Calculated properties

PBEsol run on AlLa₂Pt [Amm2, orthorhombic] finished: density of states within about 0.2 eV of the Fermi level = 1.166 states/eV per atom, mean Fermi velocity = 2.416 10⁵ m/s, shear modulus (Hill average) = 7.26 GPa, Young's modulus (Hill average) = 20.99 GPa, Drude plasma energy (mean over directions) = 3.083 eV, resistivity times mean free path, ρλ (mean over directions) = 15.56 10⁻¹⁶ Ω m²